First-principles data

Task: estimate the r2SCAN result for VCrIrAl (F-43m).
Answer: average Bader charge of V 1.04 e, average Bader charge of Cr 0.18 e, average Bader charge of Ir -3.13 e and average Bader charge of Al 1.92 e

Task: estimate the r2SCAN+rVV10 result for Ba2RhPdBi4 (Amm2).
Answer: average Bader charge of Ba 1.28 e, average Bader charge of Rh -0.72 e, average Bader charge of Pd -0.67 e and average Bader charge of Bi -0.29 e

Q: What does r2SCAN give for Ag₅Mg₇Sr (Imm2)?
A: The average Bader charge of Sr is 1.29 e, the average Bader charge of Mg is 1.18 e and the average Bader charge of Ag is -1.89 e.

Task: estimate the r2SCAN result for Ga₅InSc₆ (Immm).
Answer: average Bader charge of Sc 1.36 e, average Bader charge of In -1.18 e and average Bader charge of Ga -1.39 e

Task: estimate the r2SCAN result for Fe₈MoW₃ (P3m1).
Answer: average Bader charge of W 0.21 e, average Bader charge of Mo 0.37 e and average Bader charge of Fe -0.12 e

Q: What does r2SCAN give for SrVHO2 (P4/mmm)?
A: The average Bader charge of Sr is 1.58 e, the average Bader charge of V is 1.76 e, the average Bader charge of O is -1.37 e and the average Bader charge of H is -0.61 e.

Task: estimate the r2SCAN result for EuGdO₈P₂ (I4̄m2).
Answer: average Bader charge of Eu 2.22 e, average Bader charge of Gd 2.29 e, average Bader charge of P 3.88 e and average Bader charge of O -1.53 e

Q: What does r2SCAN+rVV10 give for C₁₂H₁₂Br₄CuN₂ (P1̄)?
A: The average Bader charge of N is -1.32 e, the average Bader charge of H is 0.07 e, the average Bader charge of Cu is 0.94 e, the average Bader charge of C is 0.17 e and the average Bader charge of Br is -0.30 e.

Q: What does r2SCAN give for EuHg₂In (Fm3̄m)?
A: The average Bader charge of Eu is 1.32 e, the average Bader charge of Hg is -0.69 e and the average Bader charge of In is 0.07 e.

Q: What does r2SCAN give for BaPdZn₃ (Cmcm)?
A: The average Bader charge of Ba is 1.13 e, the average Bader charge of Pd is -0.71 e and the average Bader charge of Zn is -0.14 e.

Task: estimate the r2SCAN result for Ba₄Ga₆O₁₂S (I4̄3m).
Answer: average Bader charge of Ba 1.60 e, average Bader charge of Ga 1.94 e, average Bader charge of O -1.38 e and average Bader charge of S -1.49 e

Task: estimate the r2SCAN+rVV10 result for K₃La₂S₆Th (C2/m).
Answer: average Bader charge of K 0.80 e, average Bader charge of La 1.84 e, average Bader charge of Th 2.24 e and average Bader charge of S -1.39 e

Task: estimate the r2SCAN+rVV10 result for BKS₃Tl₂ (P2₁/m).
Answer: average Bader charge of K 0.83 e, average Bader charge of Tl 0.55 e, average Bader charge of B 1.73 e and average Bader charge of S -1.22 e

Task: estimate the r2SCAN+rVV10 result for C₁₄H₁₃BrCl₂N₂O₂PtS (P1̄).
Answer: average Bader charge of N -1.26 e, average Bader charge of H 0.10 e, average Bader charge of Pt 0.60 e, average Bader charge of C 0.20 e, average Bader charge of O -1.25 e and average Bader charge of S 1.41 e

Q: What does r2SCAN give for H₈Li₂NiSr (P3̄m1)?
A: The average Bader charge of Li is 0.89 e, the average Bader charge of Sr is 1.56 e, the average Bader charge of Ni is 0.23 e and the average Bader charge of H is -0.45 e.

Q: What does r2SCAN give for Ag₂S₆Sc₂Ti (P3̄1m)?
A: The average Bader charge of Ag is 0.52 e, the average Bader charge of Sc is 1.84 e, the average Bader charge of Ti is 1.88 e and the average Bader charge of S is -1.10 e.